Task: estimate the DFT (r2SCAN) result for Sc4N3S (R-3m).
Answer: resistivity at 300 K of a square wire 8 nm wide in r2SCAN 30.8 μΩ cm

Q: What does DFT (r2SCAN) give for Ba2As (R-3m)?
A: The resistivity at 300 K of a square wire 8 nm wide in r2SCAN is 54.1 μΩ cm.